* NiCuLaBaO5 (#123): r²SCAN volume 13.0 Å³/atom
* V3Ba2K2F12 (#147): r2SCAN+U net moment 0.00 μB/atom
* RaAs2O6 (Fd-3m): r²SCAN energy of formation -1.82 eV/atom
* SnCsBr2F (#8): HSE06 energy of formation -1.70 eV/atom
* WNiN2 (#194): HSE06 theoretical band gap 0.98 eV
* chalcopyrite zinc tin diphosphide, gap: HSE06, wavelength: 589, thickness: 500: an independent-particle absorption spectrum (r2SCAN+rVV10, shifted to HSE06's gap) theoretical height of the onset of absorption above the band gap 0.04 eV, refractive index at 589 nm 3.66, birefringence at 589 nm 0.030
* CsKMnAl4O9 (Cmcm): r2SCAN+U density 4.13 g/cm³, energy above competing phases 32 meV/atom
* Pb2Eu6NF (#225): r²SCAN shear modulus 33.3 GPa, Young's modulus 80 GPa
* MnSr4O5 (#47): PBE volume 16.0 Å³/atom
* KCoS2 (C2/c): r²SCAN energy of formation -0.81 eV/atom
* Lu5CsSe8 (#12): r2SCAN+rVV10 net moment 0.00 μB/atom
* B2 CoAl (Pm-3m): linear response in LDA largest Stoner factor 0.68